Compound; Symmetry; System; Method; Remark; DOS within ~0.2 eV of EF [states/eV per atom]
Ru2TaTi; No. 123; (110) face, d_slab = 4.3 Å; r2SCAN; -; 0.762
1T-Nb2CS2; P-3m1; sheet, 3 layers; PBE+D3(BJ); -; 0.278
hexagonal GeSb2Te4; R-3m; (10-11) surface, 11.2 Å film; PBE; doubtful; 0.394
gallium selenide (GaSe); No. 194; (11-20) face, d_slab = 13.4 Å; PW91; -; 0.212